First-principles data

According to DFT-HSE06, Ra6Sb2Se3 in C2/m has a calculated smallest valence-to-conduction band separation at the same k-point of 1.05 eV.
At the r2SCAN+rVV10 level, W2Mo2O11Cl2 in C2 shows a calculated smallest valence-to-conduction band separation at the same k-point of 2.24 eV.